compound & symmetry & theory & remark & formation energy per atom [eV/atom] \\
\hline
TiSiC$_2$ & P3m1 & PBEsol & doubtful: it includes the strain energy of another functional's geometry & -0.10 \\
HfZrSi$_2$N$_4$O$_2$ & P1 & SevenNet-l3i5+D3(BJ) (machine-learned potential) & - & -1.82 \\